compound  symmetry  method  theoretical band gap [eV]
Sr2ScNbO6  Fm-3m, no. 225  r2SCAN+D3(BJ)-ATM  3.29
Ti4Si3Pt  Cmmm  hybrid DFT (HSE06)  0.00